DFT results

With LDA, we obtain for Bi₂Sb₂S₃Te₃ (Cm) (remark: doubtful: it includes the strain energy of another functional's geometry) a formation energy of -0.2 eV/atom. Calculations on TaNb₂P₃ (Cm) with PBEsol yield a V/N of 16 Å3/atom.